First-principles data

Crystal  Space group  System  Functional  Theoretical band gap E_g [eV]
NiAuSn4 intermetallic  P4/mmm  -  DFT-HSE06  0.0
Co6Cu intermetallic  C2/m  (001) surface plane, slab thickness = 7.3 Å  PBEsol+SOC  0.0
V4Ru4Ni5 intermetallic  I4/m  -  DFT-r2SCAN  0.0
La2SnI2 (lanthanum tin iodide)  P-3m1  -  HSEsol  0.4
RuCo2Ni2 intermetallic  C2/m  (001) surface plane, slab thickness = 10.6 Å  DFT-PBEsol  0.0
VSeSN3Cl2  P-1  -  HSE06+D3  1.9
Ti8Ir2Ga intermetallic  C2/m  (110) surface plane, slab thickness = 4.1 Å  PBEsol+DMFT  0.0
BaCu2AgIn  I4mm  -  SCAN+rVV10  0.0
ordered CdS0.2Te0.8(100)  I-4m2  slab thickness = 9.0 Å  HSE12s  2.0
ScAuIn  P-6m2  (11-20) surface, 4.7 Å film  DFT-HSE06  0.0
silicon ditelluride  P2_1/c  free-standing 2D crystal, layer number N = 1  HSE06+D3  2.2
silver zinc phosphate(100)  I-4  slab thickness = 12.8 Å  DFT-HSE06  3.8
ZrBi intermetallic  P4/nmm  -  SG4  0.0
TaNbGe  Pnma  -  r²SCAN+SOC  0.0
Sr6HfO8 (strontium hafnium oxide)  Fm-3m  -  DD-RSH-CAM  6.5
MgY2CoO6 (magnesium yttrium cobalt oxide)  R-3  (11-20) surface plane, slab thickness = 10.8 Å  DFT-HSE06  2.5
SnGe4Si  Cm  -  DFT-r2SCAN  0.3
Ti5Zn4Al  P4/mmm  -  DFT-HSE06  0.0
RhPt5 intermetallic  -  (100)-cut slab, t ≈ 10 Å, outermost Pt atoms replaced with Pd  DFT-HSE06  0.0
Co5Pd3 intermetallic  R3m  -  DFT-PBEsol  0.0
CaMg5Se6 (calcium magnesium selenide)  P31m  -  DFT-PBEsol  2.5
ordered MoS0.5Te1.5  Pmn2_1  free-standing 2D crystal, layer number N = 1  GLLB-SC  1.6
Pb2SnSTe2  P3m1  -  DFT-HSE06  0.7
YBiO4 (yttrium bismuth oxide)  P2/c  -  DFT-PBEsol  0.7